* clean Si(001)-2x1, reaction Si2H6(g) → SiH3* + SiH3* (dissociative adsorption; the two halves go to the two atoms of one dimer) at whichever two nearby dimer atoms give the lowest path (bare Si and bare Si), periodic surface cell, 2.36 nm²: transition-state theory on HSE06-D3(BJ)//r²SCAN+rVV10 (remark: r2SCAN+rVV10 missed its lab check on barriers; a lower path may exist) lg(r/s⁻¹) per free surface site, gas → TS, 1 Torr, 400 °C 2.3, lg(r/s⁻¹) per free surface site, gas → TS, 1 Torr, 600 °C 2.3, lg(r/s⁻¹) per free surface site, gas → TS, 1 Torr, 800 °C 2.3, lg(r/s⁻¹) per free surface site, gas → TS, 1 Torr, 1000 °C 2.4, log10(k/s⁻¹) from the adsorbed state at 400 °C 7.1, log10(k/s⁻¹) from the adsorbed state at 600 °C 8.3
* (101) surface of α-cristobalite SiO₂ with a single-silanol density of 4.9 nm⁻², etch step (*O)2SiF2 + CHF3(g) → (*O)SiF3 + *OCHF2 (CHF3 breaking the Si-O back bond; once the site has reacted with 1 HF), supercell cross-section 1.63 nm²: transition-state theory on HSE06-D3(BJ)//r²SCAN+rVV10 with a CCSD(T) cluster correction (remark: r2SCAN+rVV10 missed its lab check on barriers) common logarithm of the rate in s⁻¹ per empty site for crossing the barrier from the gas at 1 Torr and 25 °C -40.2, common logarithm of the rate in s⁻¹ per empty site for crossing the barrier from the gas at 1 Torr and 250 °C -22.4, common logarithm of the rate in s⁻¹ per empty site for crossing the barrier from the gas at 1 Torr and 600 °C -12.7, log10(k/s⁻¹) for barrier crossing from the adsorbed state at 25 °C -32.9, log10(k/s⁻¹) for barrier crossing from the adsorbed state at 250 °C -13.8
* Si₀.₅Ge₀.₅(100)-(2×1) with one H per dimer atom, etch step (*Si)2GeF2 + HF(g) → (*Si)GeF3 + *SiH (HF breaking the Ge-Si back bond; once the site has reacted with 1 HF), initial bond lengths at one Ge site: Ge–F 1.74 and 1.76 Å, Ge–Si 2.39 and 2.39 Å, cell area 1.22 nm²: transition-state theory on r²SCAN+rVV10 (remark: this method missed its lab check on barriers; one random arrangement of the alloy) log10 of the pseudo-first-order rate constant in s⁻¹ per free site, from the gas at 1 Torr and 25 °C -19.7, log10 of the pseudo-first-order rate constant in s⁻¹ per free site, from the gas at 1 Torr and 250 °C -10.0, log10 of the pseudo-first-order rate constant in s⁻¹ per free site, from the gas at 1 Torr and 600 °C -4.7, log10(k/s⁻¹) from the adsorbed state at 25 °C -17.1, log10(k/s⁻¹) from the adsorbed state at 250 °C -4.4, log10(k/s⁻¹) from the adsorbed state at 600 °C 2.4
* amorphous Si₃N₄ terminated with 4.3 F atoms and 4.3 NH groups per nm², etch step (*N)SiF3 + FNO(g) → *N(NO) + SiF4(g) (FNO breaking the last Si-N back bond; once the site has reacted with 2 HF), Si center with bond distances of 1.57, 1.58 and 1.58 Å to F and 1.67 Å to N before reaction, 1.67 Å bond cleaved, 1.16 nm² simulation cell: transition-state theory on r²SCAN+rVV10 (remark: this method missed its lab check on barriers; a lower path may exist; its edge-sharing tetrahedra may be unusually reactive; one patch of a glass that a learned potential made; one site of one small amorphous model; the surface is metastable, as it has a lower form) common logarithm of the rate in s⁻¹ per empty site for crossing the barrier from the gas at 1 Torr and 25 °C 0.6, common logarithm of the rate in s⁻¹ per empty site for crossing the barrier from the gas at 1 Torr and 250 °C 0.6, common logarithm of the rate in s⁻¹ per empty site for crossing the barrier from the gas at 1 Torr and 600 °C 0.8, log10(k/s⁻¹) for barrier crossing from the adsorbed state at 25 °C 4.1, log10(k/s⁻¹) for barrier crossing from the adsorbed state at 250 °C 7.2, log10(k/s⁻¹) for barrier crossing from the adsorbed state at 600 °C 8.8
* clean GaN(11-20), reaction SiH4(g) → SiH3* + H* (dissociative adsorption; SiH3 goes to the N atom and H to the Ga atom) at two bonded surface atoms (bare Ga and bare N), 1.14 nm² cell: transition-state theory on ωB97M-V//r²SCAN+rVV10 (remark: r2SCAN+rVV10 missed its lab check on barriers) lg(r/s⁻¹) per free surface site, gas → TS, 1 Torr, 700 °C 2.6, lg(r/s⁻¹) per free surface site, gas → TS, 1 Torr, 900 °C 2.6, lg(r/s⁻¹) per free surface site, gas → TS, 1 Torr, 1100 °C 2.6, log10(k/s⁻¹) from the adsorbed state at 700 °C 10.9, log10(k/s⁻¹) from the adsorbed state at 900 °C 11.2, log10(k/s⁻¹) from the adsorbed state at 1100 °C 11.5